DFT results

According to rev-vdW-DF2, the elementary step SiHOC(CH₃)(CHC(CH₃)(O))* → SiOC(CH₃)(CHC(CH₃)(O))* + H* over the Si-terminated NiSi₂(111) slab has a Si–H distance in the transition state, breaking bond of 2.07 angstrom, an abs(ν_imag) at the TS, rigid slab of 326 cm-1, a total net Bader charge of the adsorbed species in the TS geometry of -1.63 e and a zero-point vibrational energy correction to the forward reaction barrier of -0.09 eV.
At the rev-vdW-DF2 level, the elementary step SiHCl* + * → SiCl* + H* on TaSi₂(101̄2) with Si termination shows a Si–H distance in the transition state, breaking bond of 1.98 angstrom, an abs(ν_imag) at the TS, rigid slab of 334 cm-1, a total net Bader charge of the adsorbed species in the TS geometry of -0.52 e and a zero-point vibrational energy correction to the forward reaction barrier of -0.04 eV.
According to rev-vdW-DF2, the surface reaction SiHCH₃* → SiCH₃* + H* on the Si-terminated MnP-type RhSi(011) surface (axes b < a < c) has a Si–H distance in the transition state, breaking bond of 3.03 angstrom, an abs(ν_imag) at the TS, rigid slab of 56 cm-1, a total net Bader charge of the adsorbed species in the TS geometry of 0.24 e and a zero-point vibrational energy correction to the forward reaction barrier of -0.03 eV.
At the rev-vdW-DF2 level, the reaction Si2H6* → SiH3SiH2* + H* on Si-terminated CoSi2(111) precovered with 5.4 SiCl per nm² (surface cell area 1.12 nm²) shows a Si–H distance in the transition state, breaking bond of 1.77 angstrom, an abs(ν_imag) at the TS, rigid slab of 744 cm-1, a total net Bader charge of the adsorbed species in the TS geometry of -0.19 e and a zero-point vibrational energy correction to the forward reaction barrier of -0.07 eV.
According to rev-vdW-DF2, SiH₃* dissociation to SiH₂* + H* on the CoSi(100) surface exposing both Co and Si has a Si–H distance in the transition state, breaking bond of 2.28 angstrom, an abs(ν_imag) at the TS, rigid slab of 234 cm-1, a total net Bader charge of the adsorbed species in the TS geometry of -0.02 e and a zero-point vibrational energy correction to the forward reaction barrier of -0.09 eV.
At the rev-vdW-DF2 level, the elementary step SiH₃CH₃* + * → SiH₂CH₃* + H* on Mo₃Si(110) with Si termination shows a Si–H distance in the transition state, breaking bond of 1.82 angstrom, an abs(ν_imag) at the TS, rigid slab of 107 cm-1, a total net Bader charge of the adsorbed species in the TS geometry of -0.63 e and a zero-point vibrational energy correction to the forward reaction barrier of -0.07 eV.
According to rev-vdW-DF2, SiH₂(CH₃)₂* dissociation to SiH(CH₃)₂* + H* at the (110) surface of molybdenum (remark: it probably has a faster way to split) has a Si–H distance in the transition state, breaking bond of 1.91 angstrom, an abs(ν_imag) at the TS, rigid slab of 260 cm-1, a total net Bader charge of the adsorbed species in the TS geometry of -0.57 e and a zero-point vibrational energy correction to the forward reaction barrier of -0.03 eV.
According to rev-vdW-DF2, the step SiH₄* + Br* → SiH₃* + HBr* on the Si-terminated (111) facet of the C54 phase of TiSi₂ has a Si–H distance in the transition state, breaking bond of 2.28 angstrom, a transition-state H–Br distance for the bond being formed of 1.60 angstrom, an abs(ν_imag) at the TS, rigid slab of 78 cm-1, a total net Bader charge of the adsorbed species in the TS geometry of -0.33 e and a zero-point vibrational energy correction to the forward reaction barrier of -0.10 eV.
According to rev-vdW-DF2, SiH₃CH₃* dissociation to SiH₂CH₃* + H* on the NiSi(111) surface exposing both Ni and Si has a Si–H distance in the transition state, breaking bond of 1.78 angstrom, an abs(ν_imag) at the TS, rigid slab of 32 cm-1, a total net Bader charge of the adsorbed species in the TS geometry of 0.03 e and a zero-point vibrational energy correction to the forward reaction barrier of -0.01 eV.
According to rev-vdW-DF2, the dissociation of adsorbed SiH₂I₂ into adsorbed SiHI₂ and H on O-covered, Si-terminated tetragonal MoSi₂(112) (12.1 O nm⁻²) (surface cell area 1.24 nm²) (remark: the layer has a lower arrangement that the search missed; the surface itself rearranges; may include a further rebuilding of the surface) has a Si–H distance in the transition state, breaking bond of 1.93 angstrom, an abs(ν_imag) at the TS, rigid slab of 359 cm-1, a total net Bader charge of the adsorbed species in the TS geometry of -0.30 e and a zero-point vibrational energy correction to the forward reaction barrier of -0.11 eV.
At the rev-vdW-DF2 level, the reaction SiH2Br* → SiHBr* + H* on Si-terminated TiSi(210) (axes b < c < a) shows a Si–H distance in the transition state, breaking bond of 2.02 angstrom, an abs(ν_imag) at the TS, rigid slab of 709 cm-1, a total net Bader charge of the adsorbed species in the TS geometry of -0.66 e and a zero-point vibrational energy correction to the forward reaction barrier of -0.08 eV.
According to rev-vdW-DF2, SiH* dissociation to H* and Si* on the Co(0001) surface (remark: the saddle is mainly another motion than the bond's breaking) has a Si–H distance in the transition state, breaking bond of 1.54 angstrom, an abs(ν_imag) at the TS, rigid slab of 599 cm-1, a total net Bader charge of the adsorbed species in the TS geometry of 0.19 e and a zero-point vibrational energy correction to the forward reaction barrier of -0.05 eV.
According to rev-vdW-DF2, the reaction SiHI2* → SiI2* + H* on Si-terminated IrSi(011) (axes b < a < c) has a Si–H distance in the transition state, breaking bond of 3.14 angstrom, an abs(ν_imag) at the TS, rigid slab of 756 cm-1, a total net Bader charge of the adsorbed species in the TS geometry of 0.10 e and a zero-point vibrational energy correction to the forward reaction barrier of -0.03 eV.
At the rev-vdW-DF2 level, the reaction SiH2F* → SiHF* + H* on Ru/Si-terminated CsCl-type RuSi(110) shows a Si–H distance in the transition state, breaking bond of 3.51 angstrom, an abs(ν_imag) at the TS, rigid slab of 472 cm-1, a total net Bader charge of the adsorbed species in the TS geometry of 0.11 e and a zero-point vibrational energy correction to the forward reaction barrier of -0.09 eV.
According to rev-vdW-DF2, the reaction SiHN(CH3)2* → SiN(CH3)2* + H* on Ni-terminated δ-Ni2Si(100) (axes b < a < c) has a Si–H distance in the transition state, breaking bond of 2.37 angstrom, an abs(ν_imag) at the TS, rigid slab of 484 cm-1, a total net Bader charge of the adsorbed species in the TS geometry of 0.41 e and a zero-point vibrational energy correction to the forward reaction barrier of -0.06 eV.
According to rev-vdW-DF2, SiHOH* dissociation to SiOH* + H* at the (110) surface of tungsten has a Si–H distance in the transition state, breaking bond of 1.99 angstrom, an abs(ν_imag) at the TS, rigid slab of 477 cm-1, a total net Bader charge of the adsorbed species in the TS geometry of -0.41 e and a zero-point vibrational energy correction to the forward reaction barrier of -0.06 eV.
According to rev-vdW-DF2, the reaction SiH2N(CH3)2* → SiHN(CH3)2* + H* on Si-terminated NbSi2(10-12) has a Si–H distance in the transition state, breaking bond of 2.19 angstrom, an abs(ν_imag) at the TS, rigid slab of 706 cm-1, a total net Bader charge of the adsorbed species in the TS geometry of -0.75 e and a zero-point vibrational energy correction to the forward reaction barrier of -0.10 eV.
At the rev-vdW-DF2 level, the reaction cyclo[CH(SiH)CHCHCHCH]* → cyclo[CH(Si)CHCHCHCH]* + H* on Si-terminated ZrSi2(021) (axes c < a < b) (remark: the barrier may be too low, as DFT didn't follow the whole path) shows a Si–H distance in the transition state, breaking bond of 2.06 angstrom, an abs(ν_imag) at the TS, rigid slab of 660 cm-1, a total net Bader charge of the adsorbed species in the TS geometry of -0.44 e and a zero-point vibrational energy correction to the forward reaction barrier of -0.07 eV.
At the rev-vdW-DF2 level, the reaction cyclo[C(CH3)(SiH)CHCHCHCH]* → cyclo[C(CH3)(Si)CHCHCHCH]* + H* on Si-terminated PtSi(011) (axes b < a < c) shows a Si–H distance in the transition state, breaking bond of 1.81 angstrom, an abs(ν_imag) at the TS, rigid slab of 661 cm-1, a total net Bader charge of the adsorbed species in the TS geometry of -0.77 e and a zero-point vibrational energy correction to the forward reaction barrier of -0.10 eV.
At the rev-vdW-DF2 level, *SiH₄ → *SiH₃ + *H on Ru(0001) predosed with silicon to 11.8 atoms nm⁻² (surface cell area 1.02 nm²) (remark: the layer has a lower arrangement that the search missed) shows a Si–H distance in the transition state, breaking bond of 1.62 angstrom, an abs(ν_imag) at the TS, rigid slab of 215 cm-1, a total net Bader charge of the adsorbed species in the TS geometry of -0.09 e and a zero-point vibrational energy correction to the forward reaction barrier of -0.06 eV.
According to rev-vdW-DF2, SiH₂Cl₂(ads) → SiHCl₂(ads) + H(ads) on Si-terminated tetragonal WSi₂(112) has a Si–H distance in the transition state, breaking bond of 1.57 angstrom, an abs(ν_imag) at the TS, rigid slab of 99 cm-1, a total net Bader charge of the adsorbed species in the TS geometry of -0.22 e and a zero-point vibrational energy correction to the forward reaction barrier of -0.09 eV.
According to rev-vdW-DF2, the reaction SiH3OC(CH3)(CHC(CH3)(O))* → SiH2OC(CH3)(CHC(CH3)(O))* + H* on Sc/Si-terminated ScSi(010) (axes c < a < b) (remark: it probably has a faster way to split) has a Si–H distance in the transition state, breaking bond of 2.83 angstrom, an abs(ν_imag) at the TS, rigid slab of 198 cm-1, a total net Bader charge of the adsorbed species in the TS geometry of -2.36 e and a zero-point vibrational energy correction to the forward reaction barrier of -0.10 eV.